Simulation summary

| Compound | Symmetry | Case | Theory | Remark | Result |
|---|---|---|---|---|---|
| FeSnZr | F4̄3m | - | r2SCAN | - | largest atomic moment 2.23 μB; magnetisation 0.35 T; size of the spin polarisation at Fermi level 8 %; lead of parallel spins over the best other order 17.6 meV per magnetic atom |
| LiC32O4N2H33 | P1 | (101) surface | r²SCAN+D4 | - | surface energy 0.18 J/m2 |
| GaGeNi | R3̄m | - | r2SCAN | - | formation energy -0.26 eV/atom |
| Br₅IrSn | P2₁ | point defect In_Sn | the study of a defect (r²SCAN+rVV10, along one configuration coordinate) | relaxed again to a volume 8% smaller than its try's | room-temperature width of the acceptor's emission band 0.19 eV |
| Rb2Cu2TeS | Pmma | - | HSE06+D3 | - | calculated least direct gap 1.89 eV; calculated band gap with spin-orbit coupling 1.72 eV; density 5.29 g/cm³ |
| (201)-oriented As₂MgO₄ surface | P4₂/mbc | - | r²SCAN+U | - | surface energy 0.50 J/m2 |
| Hg3Nb13N12 | P-6m2 | (0001) surface | r2SCAN | - | surface energy 0.24 J/m2 |
| CoGa₂Li | Fm3̄m | - | r²SCAN+rVV10 | the magnetic order is undecided | magnetic moment 0.00 μB/atom |